First-principles data

Q: What does r²SCAN+rVV10 give for C₁₃H₁₀BrNO₂ in P-1?
A: The enthalpy of formation is -0.13 eV atom⁻¹.

Task: estimate the DFT (r2SCAN) result for Sr2CaPt2 in Immm.
Answer: enthalpy of formation -0.79 eV atom⁻¹

Q: What does DFT (r2SCAN) give for (NH₄)₂AlB₅O₁₀·4H₂O in C222₁?
A: The enthalpy of formation is -1.57 eV atom⁻¹.

Task: estimate the DFT (r2SCAN) result for Sc₂TiCo₃ in Cmmm.
Answer: enthalpy of formation -0.34 eV atom⁻¹

Q: What does DFT (r2SCAN) give for YPdF₅ in P-1?
A: The enthalpy of formation is -3.05 eV atom⁻¹.

Q: What does DFT (r2SCAN) give for Ca₃OsN₃ in Cmcm?
A: The enthalpy of formation is -0.88 eV atom⁻¹.

Task: estimate the r²SCAN+rVV10 result for AgCl₂F₂ in P4/mbm.
Answer: enthalpy of formation -0.81 eV atom⁻¹

Q: What does DFT (r2SCAN) give for CeY2Cu2Al7 in R-3m?
A: The enthalpy of formation is -0.54 eV atom⁻¹.

Q: What does r²SCAN+U give for Zn2CrV3O8 in R-3?
A: The enthalpy of formation is -2.32 eV atom⁻¹.

Task: estimate the DFT (r2SCAN) result for Ag₂ZnZr₂F₁₄ in C2/m.
Answer: enthalpy of formation -2.95 eV atom⁻¹

Task: estimate the DFT (r2SCAN) result for CsLu(SeO₄)₂ in P-3.
Answer: enthalpy of formation -1.69 eV atom⁻¹

Q: What does DFT (r2SCAN) give for Ca₃Rh₈B₆ in Fmmm?
A: The enthalpy of formation is -0.70 eV atom⁻¹.